First-principles data

Task: estimate the ωB97X-D3(BJ) result for the gas-phase ligand-exchange reaction MoO$_2$(C$_2$H$_5$)Cl + Zn(C$_2$H$_5$)$_2$ → MoO$_2$(C$_2$H$_5$)$_2$ + Zn(C$_2$H$_5$)Cl.
Answer: first reactant's reacting Mo–Cl bond length 2.26 angstrom, Mayer's bond order for the reacting molybdenum-chlorine bond in the first-listed reactant 0.98, Hirshfeld charge of Mo in the first reactant 0.88 e, length of the zinc–carbon bond that reacts in the second reactant 1.96 angstrom, Mayer bond order of the second reactant's reacting zinc–carbon bond 0.97 and Hirshfeld charge at the Zn center of the second reactant 0.48 e

Q: What does ωB97X-D3(BJ) give for the gas-phase ligand exchange MoO2F2 + BCl3 → MoO2ClF + BCl2F?
A: The distance between the newly bonded Mo and Cl atoms in the first product is 2.24 angstrom, the Mo-Cl Mayer BO (bond formed, product 1) is 0.99, the charge on Mo in the first product from Hirshfeld population analysis is 0.99 e, the length of the new boron–fluorine bond in the second reaction product is 1.32 angstrom, the Mayer bond index for the B-F bond formed in the second product is 1.27 and the Hirshfeld charge of the boron atom in the second product is 0.25 e.